Calculated properties

AgTeCl₅F (space group I4mm) by r2SCAN-L (remark: doubtful: it includes the strain energy of another functional's geometry) -> energy of mixing from AgTeF6 and AgTeCl6 in the Fm-3m structure 3.079 meV/atom